Q: What does GGA-PBEsol give for the band of the O-C stretch of CH3 bonded to O (the 3rd highest in wavenumber of 3 such; one mode per cell) at the reacting site before the step O-Hf(OMe)3* + H2O → O-Hf(OH)(OMe)2* + MeOH (earlier: Hf(OMe)4 monomer binds at O-H and loses OMe as MeOH) on hydroxylated (101) face of α-cristobalite SiO2 with 4.9 OH nm⁻² present as single silanols (1.6 nm² per periodic cell)?
A: The mean bond length ⟨r⟩ of the stretching bonds is 1.422 Å.